First-principles data

With PET-OMAD-S (machine-learned potential), we obtain for silver aluminium selenide (AgAlSe$_{2}$) in P$\bar{4}$m2 (+1.5% biaxial strain in the (001) plane) an average lattice thermal conductivity at room temperature of 2.093 W/(m K), a κ$_{L}$ perpendicular to c at room temperature of 2.436 W/(m K), a lattice thermal conductivity in the c direction at room temperature of 1.406 W/(m K) and an average lattice thermal conductivity of the isotopically pure crystal at room temperature of 2.106 W/(m K).
Calculations on BaNaAs in P4/nmm with r2SCAN yield an average lattice thermal conductivity at room temperature of 1.934 W/(m K), a κ$_{L}$ perpendicular to c at room temperature of 2.133 W/(m K) and an average lattice thermal conductivity of the isotopically pure crystal at room temperature of 1.938 W/(m K).